Relaxed structures from a DFT study of Sb on Se's site in Ge4Se3S (P-1)

They can include metastable forms and reference structures, such as a clean host or a free molecule. Learned potentials proposed many of the starting structures, and made any amorphous part.

A periodic cell (Ge72S18SbSe53, atomic moments summing to 0.6 μB), relaxed in r2SCAN+rVV10:
144
Lattice="7.2487 8.5952 -10.8559 7.1351 8.7137 10.8612 10.3895 -8.62 10.8881" pbc="T T T"
S 5.425 6.369 -7.088
Ge 7.788 6.709 -6.637
Ge 10.401 9.834 -6.638
Ge 7.539 4.624 -4.121
Ge 10.028 7.598 -4.136
Se 10.064 5.044 -3.855
S 12.409 7.99 -3.799
Se 4.687 2.178 -1.634
Se 10.571 2.171 -1.648
Se 7.114 5.076 -1.613
Se 12.983 5.083 -1.635
Se 9.504 7.943 -1.646
Se 11.92 10.857 -1.603
Ge 13.906 1.854 -1.463
Ge 2.158 1.849 -1.432
Ge 8.047 1.835 -1.427
Ge 4.607 4.714 -1.354
Ge 10.476 4.706 -1.359
Ge 6.98 7.61 -1.411
Ge 12.849 7.625 -1.433
Ge 11.763 13.397 -1.431
Ge 9.42 10.475 -1.332
Ge 17.709 1.121 1.206
Ge 11.923 1.041 1.356
Ge 6.039 1.054 1.386
Ge 8.502 3.91 1.435
Ge 14.376 3.912 1.412
Ge 10.863 6.821 1.352
Ge 16.749 6.824 1.364
Ge 13.292 9.688 1.433
Ge 15.652 12.614 1.368
Se 15.233 0.667 1.501
Se 17.715 3.645 1.532
Se 9.416 0.675 1.624
Se 8.358 6.45 1.624
Se 14.241 6.438 1.634
Se 10.763 9.355 1.642
Se 16.638 9.362 1.65
Se 13.139 12.221 1.631
Se 3.538 0.704 1.71
Se 5.973 3.595 1.651
Se 11.856 3.579 1.65
Se 15.537 15.14 1.731
S 4.129 -2.212 3.828
S 10.007 -2.22 3.795
Se 12.367 0.703 3.848
S 14.87 3.485 3.774
S 3.061 3.637 3.783
S 8.945 3.552 3.801
Se 5.398 6.52 3.833
Se 11.275 6.486 3.849
S 7.847 9.328 3.782
S 13.727 9.316 3.801
Se 10.16 12.251 3.832
Se 6.48 0.73 3.879
Sb 18.137 0.774 3.857
Se 17.162 6.451 3.853
Se 16.062 12.236 3.858
Ge 14.953 1.075 3.984
Ge 17.245 3.849 4.015
Ge 6.513 -1.825 4.146
Ge 12.39 -1.84 4.131
Ge 9.008 1.121 4.119
Ge 11.322 3.935 4.14
Ge 5.435 3.982 4.13
Ge 7.92 6.907 4.112
Ge 13.798 6.896 4.13
Ge 10.226 9.703 4.123
Ge 16.115 9.694 4.134
Ge 12.667 12.675 4.115
Ge 18.579 12.665 4.136
Ge 6.167 -3.955 6.724
Ge 12.064 -3.979 6.74
Ge 8.655 -0.987 6.72
Ge 14.539 -1.019 6.743
Ge 5.104 1.823 6.743
Ge 10.993 1.801 6.741
Ge 13.473 4.744 6.734
Ge 7.578 4.778 6.737
Ge 19.335 4.76 6.747
Ge 9.892 7.58 6.746
Ge 15.774 7.555 6.745
Ge 12.364 10.531 6.739
Ge 18.223 10.532 6.727
Ge 16.853 1.797 6.804
Se 14.589 -3.572 7.032
Se 8.694 -3.54 6.983
Se 7.643 2.232 7.024
Se 13.526 2.196 7.005
Se 12.418 7.977 7.017
Se 18.291 7.979 7.016
S 20.606 10.923 7.038
S 11.04 -0.619 7.06
S 16.922 -0.632 7.11
Se 19.383 2.203 7.061
S 15.85 5.128 7.063
S 21.717 5.135 7.084
S 9.96 5.156 7.066
S 14.743 10.897 7.071
Se 9.175 -6.403 9.159
Se 11.611 -3.522 9.222
Se 14.002 -0.661 9.219
Se 8.127 -0.648 9.207
Se 10.552 2.249 9.237
Se 7.038 5.14 9.225
Se 12.921 5.112 9.214
Se 18.799 5.113 9.225
Se 9.453 8.031 9.245
Se 15.336 8.008 9.238
Se 21.209 8.024 9.221
Se 16.423 2.24 9.287
Ge 11.473 -0.984 9.427
Ge 10.395 4.787 9.435
Ge 16.27 4.786 9.433
Ge 9.096 -3.873 9.478
Ge 8.046 1.886 9.522
Ge 13.906 1.876 9.51
Ge 12.829 7.646 9.516
Ge 18.707 7.649 9.514
Ge 6.949 7.677 9.505
Ge 15.378 -1.768 12.22
Ge 14.269 4.005 12.207
Ge 20.142 3.966 12.219
Ge 13.034 -4.674 12.285
Ge 11.912 1.1 12.295
Ge 17.791 1.079 12.302
Ge 22.568 6.809 12.278
Ge 10.804 6.888 12.341
Ge 16.689 6.852 12.292
Se 12.873 -2.139 12.48
Se 15.267 0.762 12.513
Se 11.767 3.64 12.497
Se 17.64 3.614 12.493
Se 14.161 6.534 12.519
Se 20.043 6.503 12.5
S 12.348 0.726 14.661
Se 14.68 3.664 14.707
Ge 12.419 -1.704 14.979
Ge 14.728 1.112 14.997
Ge 17.203 4.069 14.985
Ge 14.405 -1.037 17.595
Ge 16.883 1.925 17.555
Se 16.928 -0.62 17.89
S 19.255 2.308 17.945

A periodic cell (Ge72S18SbSe53, charge -1), relaxed in r2SCAN+rVV10:
144
Lattice="7.2487 8.5952 -10.8559 7.1351 8.7137 10.8612 10.3895 -8.62 10.8881" pbc="T T T"
S 5.45 6.349 -7.078
Ge 7.836 6.693 -6.691
Ge 7.551 4.624 -4.142
Ge 10.02 7.601 -4.131
Se 10.079 5.044 -3.856
S 12.41 7.978 -3.806
Se 9.057 10.819 -3.831
Se 4.706 2.161 -1.635
Se 10.58 2.16 -1.638
Se 7.128 5.065 -1.626
Se 12.998 5.071 -1.637
Se 9.497 7.942 -1.634
Se 11.93 10.84 -1.622
Ge 2.171 1.845 -1.417
Ge 8.05 1.829 -1.432
Ge 13.932 1.835 -1.438
Ge 4.623 4.694 -1.352
Ge 10.485 4.694 -1.357
Ge 6.968 7.614 -1.423
Ge 12.853 7.619 -1.438
Ge 11.782 13.38 -1.429
Ge 9.413 10.478 -1.325
Ge 17.792 1.066 1.303
Ge 6.078 1.04 1.35
Ge 11.96 1.021 1.365
Ge 8.521 3.905 1.433
Ge 14.413 3.883 1.438
Ge 10.873 6.815 1.352
Ge 16.768 6.801 1.372
Ge 13.308 9.672 1.432
Ge 15.669 12.587 1.362
Se 9.437 0.679 1.622
Se 15.264 0.665 1.567
Se 6 3.582 1.632
Se 11.887 3.562 1.644
Se 17.739 3.615 1.587
Se 8.365 6.45 1.631
Se 14.254 6.423 1.645
Se 10.78 9.348 1.638
Se 16.656 9.34 1.629
Se 13.152 12.209 1.63
Se 3.572 0.703 1.665
Se 15.551 15.111 1.674
S 4.131 -2.212 3.82
S 10.004 -2.228 3.804
Se 6.508 0.71 3.85
S 8.963 3.534 3.801
S 14.876 3.488 3.802
S 3.083 3.61 3.792
Se 5.405 6.507 3.838
S 7.855 9.325 3.782
S 13.747 9.302 3.802
Se 10.164 12.242 3.839
Se 12.347 0.689 3.861
Se 11.283 6.474 3.854
Se 17.163 6.478 3.87
Se 16.066 12.217 3.865
Sb 18.145 0.762 3.965
Ge 6.523 -1.837 4.134
Ge 12.392 -1.849 4.135
Ge 9.031 1.101 4.113
Ge 14.938 1.068 4.064
Ge 11.344 3.918 4.129
Ge 17.257 3.864 4.084
Ge 5.452 3.96 4.113
Ge 7.926 6.908 4.121
Ge 13.811 6.886 4.134
Ge 10.235 9.697 4.123
Ge 16.143 9.672 4.121
Ge 12.68 12.666 4.114
Ge 3.171 1.188 4.161
Ge 16.956 1.714 6.586
Ge 6.185 -3.972 6.726
Ge 12.073 -3.995 6.743
Ge 8.665 -0.999 6.73
Ge 5.107 1.808 6.712
Ge 10.998 1.8 6.742
Ge 13.469 4.74 6.741
Ge 7.587 4.759 6.734
Ge 15.773 7.548 6.748
Ge 9.902 7.571 6.749
Ge 12.379 10.526 6.737
Ge 18.239 10.521 6.735
Ge 14.554 -1.031 6.752
Ge 19.356 4.741 6.754
Se 8.714 -3.555 7.002
Se 14.596 -3.589 7.03
Se 7.653 2.212 7.009
Se 13.515 2.198 7.03
Se 12.428 7.973 7.016
Se 18.303 7.969 7.019
S 16.939 -0.695 7.092
S 11.051 -0.628 7.066
S 9.971 5.149 7.068
S 15.842 5.136 7.08
S 21.742 5.132 7.084
S 14.761 10.894 7.061
S 20.626 10.909 7.054
Se 9.204 -6.432 9.198
Se 11.631 -3.535 9.23
Se 8.131 -0.657 9.219
Se 14.014 -0.678 9.239
Se 10.556 2.236 9.238
Se 16.454 2.211 9.223
Se 7.055 5.118 9.223
Se 12.928 5.102 9.233
Se 18.813 5.098 9.239
Se 9.462 8.019 9.245
Se 15.348 8 9.241
Se 21.221 8.002 9.231
Ge 11.487 -0.992 9.436
Ge 16.287 4.727 9.449
Ge 10.404 4.776 9.441
Ge 9.118 -3.903 9.505
Ge 8.046 1.881 9.509
Ge 13.967 1.863 9.53
Ge 12.839 7.634 9.521
Ge 18.713 7.63 9.523
Ge 6.953 7.661 9.522
Ge 15.38 -1.782 12.223
Ge 14.275 3.993 12.206
Ge 20.153 3.97 12.221
Ge 13.028 -4.685 12.304
Ge 11.928 1.086 12.294
Ge 17.8 1.077 12.287
Ge 16.708 6.849 12.291
Ge 22.576 6.827 12.296
Ge 10.819 6.875 12.318
Se 12.873 -2.141 12.498
Se 15.281 0.75 12.507
Se 11.768 3.63 12.499
Se 17.646 3.615 12.501
Se 14.182 6.524 12.503
Se 20.051 6.501 12.503
S 12.365 0.725 14.668
Se 14.689 3.649 14.714
Ge 12.425 -1.703 14.994
Ge 14.749 1.101 14.996
Ge 11.333 4.072 14.995
Ge 17.212 4.064 14.996
Ge 14.42 -1.045 17.6
Ge 16.888 1.919 17.579
Se 16.945 -0.626 17.89
S 19.265 2.297 17.944

A periodic cell (Ge32S8SbSe23, net moment 1 μB), relaxed in HSE06:
64
Lattice="-11.7588 0.0165 -0.0215 3.5389 -2.9523 -10.8487 -3.7098 -11.5476 0.0072" pbc="T T T"
Ge -11.842 -13.36 -9.704
Ge -5.897 -13.452 -9.47
Ge -3.443 -10.575 -9.467
Ge -9.288 -10.544 -9.458
Ge -1.082 -7.678 -9.517
Ge -6.948 -7.601 -9.5
Ge 1.328 -4.83 -9.47
Se -2.558 -13.822 -9.359
Se -0.083 -10.856 -9.352
Ge -4.551 -4.756 -9.378
Se -5.947 -10.919 -9.191
Se -3.57 -8.056 -9.199
Se -9.441 -8.018 -9.236
Se -1.183 -5.147 -9.224
Se -8.386 -13.787 -9.107
Se -7.057 -5.089 -9.122
S -2.917 -11 -7.103
S -8.86 -10.842 -7.07
S -10.037 -5.154 -7.103
Sb -7.711 -2.136 -7.053
Se -6.522 -7.976 -7.006
Se -0.658 -8.042 -7.019
S -4.059 -5.156 -7.035
Se -1.692 -2.237 -6.995
Ge -2.841 -13.392 -6.869
Ge -12.308 -10.616 -6.895
Ge -6.489 -10.494 -6.713
Ge -4.008 -7.558 -6.697
Ge -9.934 -7.549 -6.743
Ge -1.669 -4.776 -6.727
Ge -8.788 -13.212 -6.595
Ge -7.689 -4.808 -6.626
Ge -3.076 -1.165 -4.152
Ge -4.313 -9.765 -4.149
Ge -10.247 -9.721 -4.111
Ge -2.01 -6.951 -4.128
Ge -7.917 -6.935 -4.145
Ge -5.427 -3.954 -4.143
Ge -11.324 -3.945 -4.113
Ge -8.986 -1.156 -4.114
Se -5.395 -6.491 -3.859
Se -10.179 -12.265 -3.811
Se -4.254 -12.291 -3.811
S -7.87 -9.358 -3.797
S -1.952 -9.356 -3.757
Se -11.259 -6.488 -3.83
S -8.937 -3.562 -3.773
S -3.046 -3.569 -3.794
Se -4.901 -9.356 -1.689
Se -5.958 -3.59 -1.653
Se -10.763 -9.354 -1.617
Se -8.342 -6.452 -1.628
Se -2.471 -6.458 -1.648
Se -11.84 -3.569 -1.629
Se -9.42 -0.67 -1.611
Se -3.54 -0.689 -1.639
Ge -13.282 -9.689 -1.408
Ge -7.413 -9.705 -1.437
Ge -4.974 -6.833 -1.362
Ge -8.472 -3.924 -1.409
Ge -2.605 -3.925 -1.424
Ge -10.834 -6.825 -1.325
Ge -6.028 -1.067 -1.319
Ge -0.152 -1.048 -1.314

A periodic cell (Ge32S8SbSe23, charge -1), relaxed in HSE06:
64
Lattice="-11.7588 0.0165 -0.0215 3.5389 -2.9523 -10.8487 -3.7098 -11.5476 0.0072" pbc="T T T"
Ge -11.773 -13.401 -9.592
Ge -5.857 -13.476 -9.504
Ge -3.41 -10.588 -9.45
Ge -9.298 -10.544 -9.452
Ge -1.082 -7.66 -9.517
Ge -6.957 -7.631 -9.535
Ge 1.316 -4.8 -9.465
Ge -4.566 -4.765 -9.438
Se -2.524 -13.813 -9.296
Se -0.068 -10.87 -9.279
Se -8.357 -13.792 -9.179
Se -5.917 -10.939 -9.227
Se -3.567 -8.059 -9.21
Se -9.449 -8.017 -9.237
Se -7.074 -5.124 -9.183
Se -1.203 -5.13 -9.229
S -2.924 -10.985 -7.09
S -8.827 -10.88 -7.083
S -10.022 -5.147 -7.105
S -4.088 -5.15 -7.073
Se -6.52 -8.004 -7.037
Se -0.666 -8.002 -7.025
Se -1.711 -2.237 -7.016
Sb -7.686 -2.14 -6.936
Ge -2.866 -13.391 -6.795
Ge -12.315 -10.576 -6.816
Ge -6.463 -10.527 -6.754
Ge -8.743 -13.276 -6.684
Ge -4.018 -7.551 -6.718
Ge -9.936 -7.528 -6.75
Ge -7.644 -4.818 -6.693
Ge -1.701 -4.768 -6.737
Ge -8.918 -1.222 -4.35
Ge -7.916 -6.926 -4.163
Ge -3.122 -1.131 -4.153
Ge -10.226 -9.737 -4.119
Ge -4.348 -9.749 -4.127
Ge -2.039 -6.949 -4.125
Ge -11.325 -3.954 -4.127
Ge -5.452 -3.936 -4.135
Se -10.152 -12.27 -3.81
Se -4.314 -12.264 -3.794
S -7.85 -9.344 -3.791
Se -11.283 -6.499 -3.835
Se -5.401 -6.479 -3.847
S -8.944 -3.604 -3.803
S -3.076 -3.543 -3.793
S -1.989 -9.335 -3.748
Se -4.9 -9.347 -1.656
Se -11.855 -3.565 -1.651
Se -9.45 -0.668 -1.671
Se -10.756 -9.364 -1.637
Se -8.355 -6.44 -1.645
Se -2.488 -6.436 -1.644
Se -5.987 -3.575 -1.648
Se -3.58 -0.665 -1.627
Ge -13.287 -9.725 -1.392
Ge -7.418 -9.688 -1.422
Ge -8.504 -3.906 -1.429
Ge -2.614 -3.905 -1.429
Ge -10.839 -6.842 -1.333
Ge -4.981 -6.827 -1.346
Ge -6.072 -1.045 -1.311
Ge -0.149 -1.036 -1.297

A periodic cell (Ge32S8SbSe23, charge +1), relaxed in HSE06:
64
Lattice="-11.7588 0.0165 -0.0215 3.5389 -2.9523 -10.8487 -3.7098 -11.5476 0.0072" pbc="T T T"
Ge -11.906 -13.33 -9.859
Ge -3.484 -10.551 -9.506
Ge -9.275 -10.545 -9.474
Ge -1.092 -7.702 -9.515
Ge -6.95 -7.559 -9.462
Ge 1.335 -4.871 -9.477
Se -2.589 -13.84 -9.431
Ge -5.921 -13.429 -9.43
Se -0.095 -10.849 -9.435
Ge -4.535 -4.748 -9.335
Se -5.979 -10.903 -9.162
Se -9.436 -8.017 -9.235
Se -3.582 -8.049 -9.181
Se -1.17 -5.173 -9.204
Se -7.04 -5.034 -9.065
Se -8.405 -13.786 -9.047
Sb -7.712 -2.151 -7.195
S -2.916 -11.012 -7.132
S -8.901 -10.814 -7.069
S -10.051 -5.167 -7.101
Ge -2.805 -13.382 -6.969
Ge -0.556 -10.689 -6.981
Se -0.646 -8.122 -7.007
Se -6.535 -7.95 -6.979
S -4.034 -5.15 -7.003
Se -1.634 -2.228 -6.962
Ge -6.524 -10.466 -6.674
Ge -9.925 -7.576 -6.732
Ge -4.012 -7.554 -6.664
Ge -1.643 -4.785 -6.701
Ge -7.732 -4.799 -6.553
Ge -8.83 -13.161 -6.512
Ge -4.295 -9.772 -4.159
Ge -10.263 -9.711 -4.1
Ge -1.999 -6.952 -4.12
Ge -7.927 -6.934 -4.123
Ge -5.414 -3.953 -4.137
Ge -11.323 -3.943 -4.097
Ge -3.046 -1.179 -4.137
Ge -8.998 -1.145 -4.059
Se -5.398 -6.491 -3.872
Se -10.182 -12.262 -3.821
Se -4.221 -12.301 -3.821
S -7.884 -9.361 -3.805
S -1.939 -9.364 -3.757
Se -11.249 -6.486 -3.827
S -8.929 -3.556 -3.773
S -3.026 -3.58 -3.793
Se -4.917 -9.346 -1.713
Se -10.769 -9.354 -1.599
Se -8.337 -6.459 -1.61
Se -2.465 -6.467 -1.646
Se -11.826 -3.57 -1.61
Se -5.944 -3.595 -1.649
Se -9.395 -0.677 -1.586
Se -3.519 -0.701 -1.64
Ge -7.424 -9.712 -1.453
Ge -13.278 -9.69 -1.418
Ge -4.978 -6.819 -1.381
Ge -8.459 -3.926 -1.41
Ge -2.596 -3.931 -1.42
Ge -10.837 -6.82 -1.324
Ge -6.009 -1.076 -1.333
Ge -0.132 -1.054 -1.331

A periodic cell (Ge32S8SbSe23, net moment 1 μB), relaxed in DD-RSH-CAM:
64
Lattice="-11.7588 0.0165 -0.0215 3.5389 -2.9523 -10.8487 -3.7098 -11.5476 0.0072" pbc="T T T"
Ge -11.84 -13.364 -9.718
Ge -5.897 -13.454 -9.48
Ge -3.44 -10.579 -9.47
Ge -9.287 -10.548 -9.462
Ge -1.083 -7.678 -9.528
Ge -6.948 -7.603 -9.511
Ge 1.33 -4.832 -9.474
Se -2.562 -13.823 -9.361
Se -0.085 -10.854 -9.356
Ge -4.548 -4.759 -9.382
Se -5.948 -10.918 -9.191
Se -3.574 -8.057 -9.196
Se -9.444 -8.018 -9.236
Se -1.186 -5.145 -9.226
Se -8.388 -13.787 -9.107
Se -7.058 -5.089 -9.123
S -2.916 -11.001 -7.097
S -8.86 -10.841 -7.065
S -10.038 -5.153 -7.099
Se -6.525 -7.973 -7.005
Se -0.663 -8.038 -7.02
S -4.06 -5.154 -7.031
Se -1.696 -2.235 -6.995
Sb -7.723 -2.126 -7.047
Ge -2.841 -13.393 -6.859
Ge -12.307 -10.617 -6.887
Ge -6.489 -10.493 -6.702
Ge -4.008 -7.555 -6.685
Ge -9.936 -7.548 -6.732
Ge -1.669 -4.776 -6.718
Ge -8.789 -13.211 -6.584
Ge -7.688 -4.808 -6.618
Ge -4.312 -9.765 -4.159
Ge -7.917 -6.937 -4.157
Ge -5.426 -3.953 -4.152
Ge -3.075 -1.166 -4.164
Ge -10.247 -9.72 -4.119
Ge -2.009 -6.952 -4.14
Ge -11.324 -3.944 -4.121
Ge -8.986 -1.159 -4.127
Se -5.392 -6.493 -3.858
Se -10.175 -12.268 -3.81
Se -4.25 -12.294 -3.812
S -7.869 -9.361 -3.801
S -1.95 -9.358 -3.761
Se -11.255 -6.491 -3.83
S -8.937 -3.565 -3.776
S -3.044 -3.57 -3.799
Se -4.9 -9.357 -1.689
Se -5.958 -3.591 -1.651
Se -10.762 -9.355 -1.614
Se -8.339 -6.452 -1.628
Se -2.468 -6.457 -1.65
Se -11.838 -3.57 -1.626
Se -9.416 -0.669 -1.61
Se -3.537 -0.69 -1.639
Ge -13.285 -9.687 -1.404
Ge -7.415 -9.703 -1.433
Ge -4.973 -6.832 -1.351
Ge -8.475 -3.921 -1.405
Ge -2.606 -3.921 -1.42
Ge -10.833 -6.824 -1.314
Ge -6.028 -1.065 -1.309
Ge -0.15 -1.046 -1.304

A periodic cell (Ge32S8SbSe23, charge -1), relaxed in DD-RSH-CAM:
64
Lattice="-11.7588 0.0165 -0.0215 3.5389 -2.9523 -10.8487 -3.7098 -11.5476 0.0072" pbc="T T T"
Ge -11.778 -13.399 -9.615
Ge -5.856 -13.477 -9.514
Ge -3.407 -10.591 -9.455
Ge -9.295 -10.548 -9.456
Ge -1.084 -7.661 -9.527
Ge -6.958 -7.633 -9.547
Ge 1.318 -4.803 -9.471
Ge -4.564 -4.768 -9.442
Se -2.529 -13.813 -9.297
Se -0.07 -10.867 -9.282
Se -8.359 -13.791 -9.178
Se -5.918 -10.938 -9.229
Se -3.571 -8.059 -9.209
Se -9.453 -8.018 -9.236
Se -7.076 -5.123 -9.183
Se -1.204 -5.129 -9.229
S -2.925 -10.984 -7.086
S -8.825 -10.878 -7.078
S -10.025 -5.148 -7.101
S -4.088 -5.147 -7.069
Se -6.523 -8 -7.037
Se -0.671 -8.002 -7.024
Se -1.713 -2.233 -7.015
Sb -7.69 -2.136 -6.943
Ge -2.863 -13.389 -6.784
Ge -12.315 -10.58 -6.807
Ge -8.737 -13.273 -6.674
Ge -6.46 -10.525 -6.745
Ge -9.938 -7.529 -6.738
Ge -4.017 -7.548 -6.706
Ge -7.646 -4.823 -6.684
Ge -1.701 -4.769 -6.727
Ge -8.921 -1.222 -4.355
Ge -7.916 -6.928 -4.174
Ge -3.124 -1.131 -4.165
Ge -10.225 -9.737 -4.128
Ge -4.348 -9.75 -4.137
Ge -2.039 -6.951 -4.135
Ge -11.325 -3.953 -4.135
Ge -5.451 -3.935 -4.144
Se -10.151 -12.272 -3.807
Se -4.312 -12.267 -3.792
S -7.847 -9.346 -3.796
S -1.988 -9.337 -3.751
Se -11.28 -6.502 -3.836
Se -5.398 -6.481 -3.846
S -8.944 -3.605 -3.805
S -3.075 -3.543 -3.797
Se -4.899 -9.348 -1.656
Se -9.447 -0.669 -1.67
Se -10.754 -9.365 -1.635
Se -8.351 -6.44 -1.645
Se -2.484 -6.435 -1.645
Se -11.853 -3.567 -1.649
Se -5.986 -3.577 -1.646
Se -3.577 -0.666 -1.626
Ge -13.289 -9.721 -1.387
Ge -7.422 -9.685 -1.419
Ge -8.506 -3.903 -1.425
Ge -2.616 -3.902 -1.426
Ge -10.837 -6.841 -1.322
Ge -4.98 -6.826 -1.335
Ge -6.071 -1.043 -1.299
Ge -0.15 -1.036 -1.287

A periodic cell (Ge32S8SbSe23, charge +1), relaxed in DD-RSH-CAM:
64
Lattice="-11.7588 0.0165 -0.0215 3.5389 -2.9523 -10.8487 -3.7098 -11.5476 0.0072" pbc="T T T"
Ge -11.903 -13.334 -9.868
Ge -3.481 -10.555 -9.509
Ge -9.275 -10.549 -9.477
Ge -1.093 -7.701 -9.526
Ge -6.95 -7.562 -9.473
Ge 1.338 -4.872 -9.481
Se -2.594 -13.84 -9.432
Ge -5.921 -13.433 -9.44
Se -0.097 -10.846 -9.437
Ge -4.532 -4.751 -9.339
Se -5.98 -10.903 -9.16
Se -9.438 -8.018 -9.236
Se -3.585 -8.05 -9.178
Se -1.173 -5.17 -9.206
Se -7.04 -5.038 -9.068
Se -8.405 -13.786 -9.048
Sb -7.723 -2.143 -7.184
S -2.916 -11.012 -7.126
S -8.901 -10.813 -7.064
S -10.052 -5.165 -7.096
Ge -2.807 -13.384 -6.958
Ge -0.553 -10.687 -6.972
Se -0.651 -8.113 -7.008
Se -6.538 -7.948 -6.979
S -4.037 -5.148 -6.999
Se -1.642 -2.226 -6.963
Ge -6.525 -10.465 -6.664
Ge -9.927 -7.573 -6.723
Ge -4.012 -7.552 -6.652
Ge -1.644 -4.784 -6.693
Ge -8.83 -13.162 -6.503
Ge -7.73 -4.799 -6.545
Ge -4.293 -9.772 -4.17
Ge -10.264 -9.71 -4.109
Ge -1.997 -6.953 -4.132
Ge -7.927 -6.937 -4.136
Ge -5.413 -3.953 -4.147
Ge -11.324 -3.942 -4.106
Ge -3.045 -1.18 -4.149
Ge -9 -1.146 -4.069
Se -5.396 -6.494 -3.871
Se -10.179 -12.265 -3.821
Se -4.215 -12.304 -3.824
S -7.884 -9.365 -3.808
S -1.936 -9.367 -3.763
Se -11.245 -6.488 -3.828
S -8.929 -3.558 -3.777
S -3.025 -3.581 -3.799
Se -4.916 -9.347 -1.713
Se -10.768 -9.356 -1.595
Se -8.333 -6.458 -1.611
Se -2.462 -6.467 -1.649
Se -11.823 -3.57 -1.606
Se -5.943 -3.596 -1.648
Se -9.391 -0.677 -1.584
Se -3.516 -0.703 -1.64
Ge -13.281 -9.688 -1.415
Ge -7.426 -9.711 -1.448
Ge -4.977 -6.818 -1.37
Ge -8.462 -3.923 -1.406
Ge -2.598 -3.928 -1.417
Ge -10.835 -6.82 -1.313
Ge -6.008 -1.074 -1.323
Ge -0.13 -1.051 -1.323
